Computed values

Crystal; Symmetry; Functional; Remark; Formation energy [eV per atom]
VMnRuZn; F-43m; r²SCAN; doubtful; -0.23